Formula  Space group  Case  Theory  Theoretical smallest direct gap [eV]
rhombohedral MgLu<sub>2</sub>GeO<sub>6</sub>  No. 146  under biaxial strain of -2.4% in the (0001) plane  revPBE0  7.232